Simulation summary

Within PBEsol+DMFT, monoclinic scandium titanium tantalum oxide (ScTiTa2O8) (P2) (on the lattice of LuScTa2O8) is found to have a long-time d-shell moment in the paramagnet (maximum over sites) of 0.954 μ_B and a largest instantaneous d-shell moment m_inst of 1.309 μ_B.